Computed values

Calculations on In3Al2N5 (R3m) with PET-OMat-S (machine-learned potential) yield a formation energy per atom of -0.44 eV per atom.
With DFT (PBE), we obtain for CdZnS₂ (Cm, No. 8) (remark: doubtful: it includes the strain energy of another functional's geometry) a formation energy per atom of -0.72 eV per atom.
With DFT (PBE), we obtain for AuCoSn₂ (R3, No. 146) a formation energy per atom of -0.08 eV per atom.
Calculations on Ge₂ZrTiO₆ (P4mm, No. 99) with DFT-LDA (remark: doubtful: it includes the strain energy of another functional's geometry) yield a formation energy per atom of -2.52 eV per atom.
With PET-MAD-S 1.6 (machine-learned potential), we obtain for LiScS₂ (P6̄m2, No. 187) a formation energy per atom of -1.87 eV per atom.
With DFT-LDA, we obtain for Zn2SnGeO6 (R3) (remark: doubtful: it includes the strain energy of another functional's geometry) a formation energy per atom of -1.74 eV per atom.
With rev-vdW-DF2, we obtain for W₂Mo₂SeTe₇ (P3m1, No. 156) a formation energy per atom of -0.17 eV per atom.
With DFT (PBEsol), we obtain for Sc₂AlN₃ (Immm, No. 71) (remark: doubtful: it includes the strain energy of another functional's geometry) a formation energy per atom of -1.75 eV per atom.
Calculations on CdCoO₂ (Pmmm, No. 47) with MS2 (remark: doubtful: it includes the strain energy of another functional's geometry) yield a formation energy per atom of -0.84 eV per atom.
With SevenNet-0 (machine-learned potential), we obtain for W3VS4Te4 (P3m1) (remark: doubtful: it includes the strain energy of another functional's geometry) a formation energy per atom of -0.48 eV per atom.
With r2SCAN meta-GGA, we obtain for HfWO₅ (Pmn2₁, No. 31) a formation energy per atom of -2.81 eV per atom.
Calculations on PtNi₃SiGe₃ (Pm, No. 6) with optB86b-vdW (remark: doubtful: it includes the strain energy of another functional's geometry) yield a formation energy per atom of -0.40 eV per atom.
Calculations on Pt₄BC (I4/mmm, No. 139) with DFT (PBEsol) yield a formation energy per atom of 0.45 eV per atom.
Calculations on Fe₂PtPdNi₄ (Pmmm, No. 47) with DFT (PBEsol) yield a formation energy per atom of -0.10 eV per atom.
Calculations on Ba₂HfTiSe₆ (P3̄m1, No. 164) with DFT (PBEsol) yield a formation energy per atom of -1.56 eV per atom.
With r2SCAN meta-GGA, we obtain for Co2PtCu4 (R3m) (remark: doubtful: it includes the strain energy of another functional's geometry) a formation energy per atom of 0.07 eV per atom.
With DFT (PBE), we obtain for Y₂Rh₂CoSn₅ (Cmc2₁, No. 36) a formation energy per atom of -0.60 eV per atom.
Calculations on Co₂CTe (Pmn2₁, No. 31) with PET-OMat-S (machine-learned potential) yield a formation energy per atom of 0.25 eV per atom.
Calculations on Mn₆SnGeC₂ (P4/mmm, No. 123) with DFT (PBE) (remark: doubtful: it includes the strain energy of another functional's geometry) yield a formation energy per atom of -0.04 eV per atom.
With DFT (PBEsol), we obtain for In5NP3As (P1) (P1 order) (remark: doubtful: it includes the strain energy of another functional's geometry) a formation energy per atom of -0.09 eV per atom.
With DFT (PBEsol), we obtain for TiTaO4 (P-4m2) a formation energy per atom of -2.82 eV per atom.
With MACE-MPA-0 (machine-learned potential), we obtain for In₂GaAlAs₄ (P3m1, No. 156) a formation energy per atom of -0.31 eV per atom.
With DFT (PBE), we obtain for TaWTe4 (P-6m2) (remark: doubtful: it includes the strain energy of another functional's geometry) a formation energy per atom of -0.19 eV per atom.
Calculations on GeSi₄C₄Sn (Imm2, No. 44) with DFT (PBEsol) yield a formation energy per atom of 0.22 eV per atom.